Computed values

## wurtzite CdS (P63mc), Mn on Cd's site
HSE06 results
nearest-neighbor Mn-S distance (charge state 0): 2.45 angstrom
distance of the Mn atom from the lattice site, charge 0: 0.02 angstrom